- 2H-MoS2, H at an interstitial site, 2H phase, experimental lattice parameters, -1 charge state, Cs symmetry: GGA-PBEsol hydrogen–sulfur bond distance in the defect center 1.494 Å